A Zn atom (bonded to 4 O; 3.82 Å from the defect) at an O vacancy (charge +2; the missing O was bonded to 1 In, 1 Ga and 1 Zn; nearest metals Zn at 2.0 Å, Ga at 2.3 Å, In at 2.5 Å, Ga at 3.1 Å and Ga at 3.3 Å) in amorphous-phase InGaZnO4 was studied in LAK on r2SCAN geometries (remark: such values missed their lab check; a learned potential made the glass), where its ⁶⁷Zn quadrupole coupling C_Q (eQV_zz/h) equals -10.4 MHz.